DFT results

Calculations on a (20-21)-oriented surface of Rh2BiSb [P-6m2] with r²SCAN+rVV10 yield a γ_surf of 1.32 J/m². Calculations on a (11-20)-oriented surface of Ba5V5O14 [P-3m1] with r²SCAN yield a γ_surf of 0.92 J/m². With r²SCAN, we obtain for the (110) surface of InGaTe [I41md] a γ_surf of 0.38 J/m². Calculations on a (100)-oriented surface of NbTe3 [P21/m] with r²SCAN+rVV10 yield a γ_surf of 0.11 J/m². With r²SCAN, we obtain for a (010)-oriented surface of Sr3Ga2O6 [P21] a γ_surf of 0.91 J/m². With r²SCAN, we obtain for a (111)-oriented surface of BaYCl5 [C2/c] a γ_surf of 0.21 J/m². Calculations on a (130)-oriented surface of Ag2CdSnTe3S [Cm] with r²SCAN+rVV10 yield a γ_surf of 0.43 J/m². With r²SCAN+rVV10, we obtain for a (112)-oriented surface of GaAlO3 [Pna21] a γ_surf of 1.81 J/m². With r²SCAN, we obtain for a (102)-oriented surface of Cu2GaBS4 [I-4] a γ_surf of 0.54 J/m². With r²SCAN, we obtain for a (111)-oriented surface of SrAl12 [I4/mmm] a γ_surf of 0.89 J/m². With r²SCAN, we obtain for a (011)-oriented surface of NdMgNi4H4 [Pmn21] a γ_surf of 1.16 J/m². With r²SCAN, we obtain for a (110)-oriented surface of Ba2Sb2O7 [Imma] (remark: may be polar) a γ_surf of 1.08 J/m². With r²SCAN, we obtain for the (10-10) surface of C40 TaSi2 [P6222] a γ_surf of 2.40 J/m². With r²SCAN, we obtain for a (11-26)-oriented surface of CaAl2As2O7 [R-3c] a γ_surf of 0.73 J/m². Calculations on a (010)-oriented surface of Mo2RuB2 [Pnnm] with r²SCAN yield a γ_surf of 2.88 J/m². With r²SCAN, we obtain for a (100)-oriented surface of La2Cu7Ga3 [P2/m] a γ_surf of 1.32 J/m².